Simulation summary

1. the reaction CCCC* → 2 C2* on Al-terminated Al3Ta(110): rev-vdW-DF2 C-C distance in the transition state (breaking bond) 2.07 Å, magnitude of the transition state's imaginary frequency (rigid slab) 435 cm-1, net Bader charge on the adsorbate in the transition state -4.61 e, zero-point correction to the forward barrier -0.06 eV
2. the reaction CH2CH* → CH2* + CH* on Ru/Si-terminated CsCl-type RuSi(110): rev-vdW-DF2 C-C distance in the transition state (breaking bond) 1.97 Å, magnitude of the transition state's imaginary frequency (rigid slab) 458 cm-1, net Bader charge on the adsorbate in the transition state -1.56 e, zero-point correction to the forward barrier -0.06 eV
3. surface reaction CH<sub>3</sub>CH_ads → CH<sub>3</sub>_ads + CH_ads at the Al/Ir-terminated (110) surface of IrAl: rev-vdW-DF2 C-C distance in the transition state (breaking bond) 2.21 Å, magnitude of the transition state's imaginary frequency (rigid slab) 327 cm-1, net Bader charge on the adsorbate in the transition state -0.90 e, zero-point correction to the forward barrier -0.08 eV
4. reaction CHCHCHCHCCH* → CHCHCH* + CHCCH* on Si-terminated PtSi(011) (axes b < a < c): rev-vdW-DF2 C-C distance in the transition state (breaking bond) 2.21 Å, magnitude of the transition state's imaginary frequency (rigid slab) 356 cm-1, net Bader charge on the adsorbate in the transition state -1.86 e, zero-point correction to the forward barrier -0.09 eV
5. dissociation of adsorbed CHC to adsorbed CH and C on the Al termination of γ-TiAl(110): rev-vdW-DF2 C-C distance in the transition state (breaking bond) 2.08 Å, magnitude of the transition state's imaginary frequency (rigid slab) 423 cm-1, net Bader charge on the adsorbate in the transition state -3.33 e, zero-point correction to the forward barrier -0.07 eV
6. reaction ring-C6* → chain-C6* on Si-terminated tetragonal WSi2(112), chain-C6: a chain of bare carbon atoms, ring-C6: a ring of bare carbon atoms: rev-vdW-DF2 C-C distance in the transition state (breaking bond) 2.07 Å, magnitude of the transition state's imaginary frequency (rigid slab) 484 cm-1, net Bader charge on the adsorbate in the transition state -3.69 e, zero-point correction to the forward barrier -0.09 eV
7. surface reaction CHCHCHCHCHC_ads → CHCHCH_ads + CHCHC_ads at the N/Ti-terminated (100) surface of TiN: rev-vdW-DF2 (remark: the saddle has no imaginary mode on a rigid slab) C-C distance in the transition state (breaking bond) 2.54 Å, net Bader charge on the adsorbate in the transition state -0.94 e, zero-point correction to the forward barrier -0.07 eV
8. the reaction CHCCC* → CHC* + C2* on Ru(0001): rev-vdW-DF2 C-C distance in the transition state (breaking bond) 1.91 Å, magnitude of the transition state's imaginary frequency (rigid slab) 330 cm-1, net Bader charge on the adsorbate in the transition state -1.45 e, zero-point correction to the forward barrier -0.07 eV
9. ring opening of adsorbed cyclo[C(CH)CCCHCH] to adsorbed CHC(C)CHCHC on Si-terminated NiSi<sub>2</sub>(111): rev-vdW-DF2 (remark: the saddle has no imaginary mode on a rigid slab) C-C distance in the transition state (breaking bond) 2.47 Å, net Bader charge on the adsorbate in the transition state -3.14 e, zero-point correction to the forward barrier -0.06 eV
10. bond cleavage in CHCHCHC* to yield CHCHC* and CH* on the Si-terminated TiSi(210) slab (bulk cell with b < c < a): rev-vdW-DF2 C-C distance in the transition state (breaking bond) 2.14 Å, magnitude of the transition state's imaginary frequency (rigid slab) 347 cm-1, net Bader charge on the adsorbate in the transition state -3.04 e, zero-point correction to the forward barrier -0.11 eV
11. the reaction CCCHCCC* → CHCCC* + C2* on Mo(321): rev-vdW-DF2 C-C distance in the transition state (breaking bond) 1.93 Å, magnitude of the transition state's imaginary frequency (rigid slab) 394 cm-1, net Bader charge on the adsorbate in the transition state -3.60 e, zero-point correction to the forward barrier -0.13 eV
12. breakdown of CHCC(C)CHCHC already adsorbed on iridium (211) into CHCCCHCHC* and adsorbed C: rev-vdW-DF2 (remark: a much lower path may exist) C-C distance in the transition state (breaking bond) 2.07 Å, magnitude of the transition state's imaginary frequency (rigid slab) 401 cm-1, net Bader charge on the adsorbate in the transition state -1.15 e, zero-point correction to the forward barrier -0.09 eV